First-principles data

Ba2PtCu (space group R3m), (11-20) surface, 8.9 Å film
functional: HISS
remark: doubtful: it includes the strain energy of another functional's geometry
surface energy γ: 0.52 J m-2

CdSnAsSb (space group R3m, #160), (112̄0) surface, 8.9 Å thick layer
functional: optB86b-vdW
remark: doubtful: it includes the strain energy of another functional's geometry
surface energy γ: 0.55 J m-2

BaPd₂Ga (space group R3̄m, #166), (112̄0) surface, 8.8 Å thick layer
functional: r2SCAN
surface energy γ: 0.86 J m-2

PdNiAuIn₂ (space group P3m1, #156), (112̄0) surface, 6.5 Å thick layer
functional: PBEsol
surface energy γ: 1.12 J m-2

ordered InSe₀.₅S₀.₅ (space group Pmn2₁, #31), (110) surface, 3.8 Å thick layer
functional: HSE06
surface energy γ: 0.24 J m-2

Mg₃La₃Ir₂Au (space group P6̄2m, #189), (101̄0) surface, 6.5 Å thick layer
functional: PET-OMAD-S (machine-learned potential)
surface energy γ: 1.03 J m-2

Y₂RhPd (space group Fm3̄m, #225), (110) surface, 7.3 Å thick layer
functional: mBEEF
remark: doubtful: it includes the strain energy of another functional's geometry
surface energy γ: 1.17 J m-2

Cs₂NpBr₆ (space group Fm3̄m, #225), (111) surface, 12.7 Å thick layer
functional: PET-OMat-S (machine-learned potential)
surface energy γ: 0.03 J m-2

YNb₂B₆ (space group P6/mmm, #191), (101̄0) surface, 14.1 Å thick layer
functional: r2SCAN+SOC
remark: doubtful: it includes the strain energy of another functional's geometry
surface energy γ: 3.68 J m-2

PdSeI₂ (space group P1̄, #2), (110) surface, 10.7 Å thick layer
functional: r2SCAN
remark: doubtful: it includes the strain energy of another functional's geometry
surface energy γ: 0.02 J m-2

BaAgBiSe₃ (space group P2₁/m, #11), (010) surface, 6.4 Å thick layer
functional: SevenNet-l3i5 (machine-learned potential)
surface energy γ: 0.39 J m-2

MgZr₂ (space group C2/m, #12), (101̄1) surface, 13.7 Å thick layer
functional: EAM (force field)
surface energy γ: 1.26 J m-2

NdRu₂Ge₂ (space group I4/mmm, #139), (100) surface, 6.3 Å thick layer
functional: r2SCAN+rVV10
remark: doubtful: it includes the strain energy of another functional's geometry
surface energy γ: 2.22 J m-2

BiTeS₂O (space group P4/nmm, #129), (101) surface, 11.3 Å thick layer
functional: MACE-MPA-0 (machine-learned potential)
surface energy γ: 0.25 J m-2

NbRu₅Al₄ (space group P4/mmm, #123), (110) surface, 8.6 Å thick layer
functional: r2SCAN+D3(BJ)-ATM
surface energy γ: 2.67 J m-2

Ca2MgPd2 (space group Immm), (100) surface, 4.3 Å film
functional: mBEEF
remark: doubtful: it includes the strain energy of another functional's geometry
surface energy γ: 0.84 J m-2

IrPtSi (space group F-43m), (110) surface, 8.0 Å film
functional: PBEsol
surface energy γ: 2.33 J m-2

YOs₂Si₂ (space group I4/mmm, #139), (100) surface, 6.2 Å thick layer
functional: HSE06
remark: doubtful: it includes the strain energy of another functional's geometry
surface energy γ: 2.68 J m-2

WVO4 (space group I41md), (110) surface, 9.4 Å film
functional: HSE06
remark: doubtful: it includes the strain energy of another functional's geometry
surface energy γ: 0.79 J m-2

CaMgYZn (space group F4̄3m, #216), (110) surface, 7.8 Å thick layer
functional: AM05
remark: doubtful: it includes the strain energy of another functional's geometry
surface energy γ: 1.01 J m-2

InAl₄As₃Sb₂ (space group Imm2, #44), (010) surface, 6.3 Å thick layer
functional: PBEsol
surface energy γ: 0.71 J m-2

TaNb3C2 (space group Pmn21), (100) surface, 7.7 Å film
functional: PBEsol
surface energy γ: 3.48 J m-2

YGaF₆ (space group Fm3̄m, #225), (001) surface, 16.2 Å thick layer
functional: HISS
remark: doubtful: it includes the strain energy of another functional's geometry
surface energy γ: 0.71 J m-2

La₆CO₅ (space group C2/m, #12), (010) surface, 10.9 Å thick layer
functional: r2SCAN+D3(BJ)-ATM
surface energy γ: 1.29 J m-2